{"compound": "AlSb", "space_group": "Pm-3n", "experimental value": "AlSb (zincblende, F-43m): bulk modulus = 58.2 GPa", "method": "r2SCAN+rVV10", "bulk modulus [GPa]": 43}